Computed values

1. rutile tin dioxide, Au_Sn, charge 0, spin 1/2, about C2h symmetry, nucleus: Sn with 6 O at 2.02 to 2.07 Å, 3.75 Å from the atom with the most spin, mean of 2 alike: HSE06 (remark: the isotropic part lacks core polarization) principal ¹¹⁹Sn hyperfine value (smallest in size) 3.89 MHz, principal ¹¹⁹Sn hyperfine value (middle in size) 20.3 MHz, principal ¹¹⁹Sn hyperfine value (largest in size) 21.5 MHz